crystal & symmetry & case & method & remark & E$_{surf}$ [J/m^2] \\
\hline
K$_{2}$Br (0001) surface & P6$_{3}$/mmc & - & DFT-r2SCAN & - & 0.21 \\
PrCuAl3 & I4mm & (103) surface & DFT-r2SCAN & - & 1.48 \\
PdRuO$_{4}$ (311) surface & Cmmm & - & DFT-r2SCAN & - & 1.27 \\
SmRu2Si2 & P4/nmm & (101) surface & DFT-r2SCAN & - & 1.80 \\
CsNaGe$_{2}$O$_{5}$ (001) surface & P2$_{1}$/c & another cut & DFT-r2SCAN & - & 0.37 \\
In$_{9}$Sn$_{7}$OTe$_{15}$ (01-12) surface & R3m & - & r2SCAN+rVV10 & - & 0.38 \\
SrCd$_{2}$As$_{6}$O$_{18}$ (01-12) surface & R-3m & - & r2SCAN+rVV10 & - & 1.02 \\
Zr$_{4}$V$_{2}$W$_{3}$Re$_{3}$ (11-23) surface & R-3m & - & DFT-r2SCAN & - & 3.13 \\
Pt5Al3 & Cmmm & (010) surface & DFT-r2SCAN & - & 1.87 \\
GeSb$_{2}$Se$_{4}$ (10-17) surface & R3m & - & r2SCAN+rVV10 & may be polar & 0.40 \\
BeSi$_{2}$C$_{2}$ (01-12) surface & P3m1 & - & DFT-r2SCAN & - & 1.86 \\
Cd$_{30}$SnSe$_{21}$S$_{11}$ (010) surface & Cm & - & r2SCAN+rVV10 & perhaps lowered by a distortion & 0.72 \\
CuAl$_{2}$PN$_{4}$ (110) surface & Pmc2$_{1}$ & - & DFT-r2SCAN & - & 2.05 \\
BaZrSb$_{2}$ (101) surface & I-42d & - & r2SCAN+rVV10 & perhaps lowered by a distortion & 0.45 \\
TaNi$_{5}$Be$_{2}$ (112) surface & P4/nmm & no spin & DFT-r2SCAN & - & 2.75 \\
Cu$_{2}$Al (11-20) surface & P6$_{1}$22 & - & DFT-r2SCAN & - & 1.40 \\